Simulation summary

Within r2SCAN+rVV10, the band of the Ru-O stretch of OH bonded to Ru (one mode per cell) at the reacting site after the step O-Ru(C5H5)* + H2O → O-Ru(OH)* + CpH (earlier: RuCp2 binds at O-H and loses Cp as CpH) on hydroxylated (101) face of α-cristobalite SiO2 with 4.9 OH nm⁻² present as single silanols (cell area 1.6 nm²) (remark: the product may have lower forms) is found to have a mean internuclear distance r of the bonds taking part in the stretch of 1.929 Å and an interatomic force constant along the bond axis, from the Cartesian Hessian of 17.5 eV/Å².
Within r2SCAN+rVV10, the band of the C-H stretch of CH3 bonded to two Si (the highest in wavenumber of 3 such; one mode per cell) at the reacting site after the step SiMe3(NMe2) → SiMe3* + NMe2* on clean β-Si3N4(0001) slab (cell area 1.5 nm²) (remark: the product may have lower forms) is found to have a mean internuclear distance r of the bonds taking part in the stretch of 1.089 Å and an interatomic force constant along the bond axis, from the Cartesian Hessian of 31.5 eV/Å².
The band of the Si-N stretch of NH2 bonded to Si (3 modes per cell) at the reacting site after the step N-H* + MoO2Cl2 → N-MoO2Cl* + HCl on Si(100)-(2×1), with one NH2 and one H on each dimer, and every NH2 on the same side of the row (1.2 nm² cell) was studied in r2SCAN+rVV10 (remark: the product may have lower forms), where its mean internuclear distance r of the bonds taking part in the stretch equals 1.744 Å, its interatomic force constant along the bond axis, from the Cartesian Hessian equals 19.8 eV/Å² and its fraction of the band's vibrational character from the assigned motion equals 75 %.
Within rev-vdW-DF2, the band of the antisymmetric Si-Cl stretch of Cl bonded to Hf and Si (mixed with the antisymmetric Hf-O stretch of O bonded to three Hf and Si; one mode per cell) at the reacting site after the step O-H* + Si2Cl6 → O-Si(SiCl3)Cl2* + HCl (SiCl3 = trichlorosilyl) on hydroxyl-terminated monoclinic HfO2(-111) with 2.3 terminal and 2.3 bridged OH per nm² (cell area 1.3 nm²) (remark: the product may have lower forms) is found to have a mean internuclear distance r of the bonds taking part in the stretch of 2.239 Å.
The band of the Mo-Cl stretch of Cl bonded to Ir and Mo (one mode per cell) at the reacting site after the step MoO2Cl2 → MoOCl2* + O* on pristine Ir(111) (cell area 1.0 nm²) was studied in rev-vdW-DF2 (remark: the product may have lower forms), where its mean internuclear distance r of the bonds taking part in the stretch equals 2.331 Å.